Crystal  Space group  Case  Functional  Remark  Result
TiN (100), bare  -  reaction MoF6 → MoF5* + F* at a full inhibitor layer of acetic acid (bound by AcOH → C2H3O2* + ½ H2; 5.6 per nm²), 1.78 nm² cell  r2SCAN+rVV10  not checked against measurements; from a constrained structure, not a true saddle; the inhibitors move aside, over an unknown barrier; the top may be a constrained point on the way into the layer  transition-state energy (relative to the separated reactants) -0.62 eV; shift of the transition-state energy by the inhibitor (inhibited less uninhibited surface, each at its best site) 3.95 eV
NH adsorbed on bare α-Al2O3(0001)  -  coverage 0.73 per nm², intact  RPBE-D3//r2SCAN+rVV10  not checked against measurements  adsorption energy (negative if bound) -1.67 eV
W(110) bearing 3.5 terrace F per nm²  -  etch step *WF2 + *F → WF3(g) (the W is an adatom, and takes F from the terrace), 1.13 nm² cell  r2SCAN+rVV10  -  W-F distance at the transition state (a bond that the reaction forms) 2.30 Å; W-F distance at the transition state (a bond that the reaction breaks, shorter of two) 2.73 Å; W-F distance at the transition state (a bond that the reaction breaks, longer of two) 4.22 Å; lower bound on the transition state's imaginary frequency 164 cm-1
amorphous In-Ga-Zn oxide (In:Ga:Zn = 1:3:2)  -  O vacancy holding one H (charge 0; with one electron trapped on metals)  LAK on r2SCAN geometries  not checked against measurements; a learned potential made the glass; such forms are almost never the stable ones; some sites may ionize in a larger cell  standard deviation of the whole ESR pattern from In, Ga and H hyperfine splittings (mean over 18 sites) 139.3 mT; standard deviation of the whole ESR pattern from In, Ga and H hyperfine splittings (lowest of 18 sites) 47.9 mT; standard deviation of the whole ESR pattern from In, Ga and H hyperfine splittings (highest of 18 sites) 487.0 mT; scatter (1σ) of the standard deviation of the whole ESR pattern from In, Ga and H hyperfine splittings (over 18 sites) 105.1 mT
C49 hafnium disilicide  -  averaged over orientations, single crystal with fully diffuse surfaces  r2SCAN + a Boltzmann size-effect model  not checked against measurements; its bulk resistivity comes from a calculation that missed its lab check  square-wire resistivity at 295 K (5 nm wide) 74.7 μΩ cm; square-wire resistivity at 295 K (10 nm wide) 47.6 μΩ cm; square-wire resistivity at 295 K (20 nm wide) 33.8 μΩ cm; square-wire resistivity at 295 K (50 nm wide) 25.5 μΩ cm
free-standing (010) slab of monoclinic (P21/c) ZrO₂ with 6 cation layers  -  bare  r2SCAN+rVV10  not checked against measurements  effective coordination number in cation layer 1 (counted from the surface, mean of both faces) 5.2; effective coordination number in cation layer 2 (counted from the surface, mean of both faces) 6.4; effective coordination number in cation layer 3 (counted from the surface, mean of both faces) 6.5
fluorine incorporated in place of oxygen in an amorphous oxide of In, Ga and Zn in the atomic ratio 2:1:2  -  at an O site originally bonded to Ga at 1.78 Å, Ga at 1.91 Å, In at 2.15 Å, Fermi level at the conduction band minimum, against ½F2 and ½O2  HSE06  a learned potential made the glass; not checked against measurements; one site in one model  formation energy (charge +1) -1.15 eV; formation energy (charge -1) 1.23 eV
zincblende gallium monophosphide  No. 216  C-on-Ga substitution, charge +1, no free-carrier scattering, 1e20 defects/cm³  PBEsol (partly with r2SCAN force constants) + T-matrix and Boltzmann transport  the same calculation in r2SCAN missed its lab check on dopants that give free carriers; the defect's scattering is probably a little low  mean phonon-defect scattering rate from the force-constant change alone (0.5 THz) 0.0033 ns⁻¹; mean phonon-defect scattering rate from the force-constant change alone (1 THz) 0.067 ns⁻¹; mean phonon-defect scattering rate from the force-constant change alone (1.5 THz) 0.62 ns⁻¹; mean phonon-defect scattering rate from the force-constant change alone (2 THz) 5.2 ns⁻¹; mean phonon-defect scattering rate from the force-constant change alone (3 THz) 50 ns⁻¹
Ag  Fm-3m  free-standing 0.47 nm thick (111) film, 2 atomic layers, 300 K, current along [10-1]  RPBE on rescaled r2SCAN geometries  not checked against measurements  ballistic conductance per width 5.78 G₀/nm; ballistic conductance per cross-sectional area 0.922 ×10¹⁵ S/m²; ratio to the bulk's ballistic conductance per area 1.06; ratio to the bulk's conductivity (at the same constant relaxation time) 1.04
copper  No. 225  interstitial B paired with W substituting for Cu, 108-site supercell, 2.04 Å apart, sharing 4 host neighbours, B beside 5 Cu  RPBE on rescaled r2SCAN geometries  not checked against measurements; the lone B has another site of nearly the same energy  binding energy (positive if they attract) 0.670 eV
Al₃N₄Y  No. 8  W-on-Al substitution, an ordered alloy, on the 2a site with 4 N neighbours at a mean 1.96 Å  HSE06  -  zero phonon line (electron capture at charge +3) 1.89 eV; relaxation energy (electron capture at charge +3) 0.84 eV; mean phonon energy (electron capture at charge +3) 81 meV; lower bound on the Huang Rhys factor (electron capture at charge +3) 10.4; classical barrier to nonradiative capture (electron capture at charge +3) 0.33 eV; emission peak if radiative (electron capture at charge +3) 1.05 eV
tungsten silicide  No. 139  C11b structure, under a constant hydrostatic pressure of 4 GPa, in tension along [100], other stresses relaxed, stress and strain counted from the hydrostatic state  PBEsol  -  true tensile stress (at 1% tensile strain) 4.10 GPa; true tensile stress (at 2.5% tensile strain) 9.77 GPa; true tensile stress (at 5% tensile strain) 18.2 GPa; true tensile stress (at 7.5% tensile strain) 25.5 GPa; true tensile stress (at 10% tensile strain) 31.6 GPa; true tensile stress (at 12.5% tensile strain) 36.5 GPa